First-principles data

H interstitial near the o-Hf₀.₅Zr₀.₅O₂(100)/a-SiO₂ interface, 4.0 Å into the orthorhombic Hf0.5Zr0.5O2 from interface 2, bonded to 1 O at charge +1, bonded to 2 Hf + 1 Zr at charge -1 / r²SCAN (remark: one site in one model; the same calculation in HSE06 missed its lab check) / (+1/-1) charge transition level above the VBM of orthorhombic Hf₀.₅Zr₀.₅O₂ 3.16 eV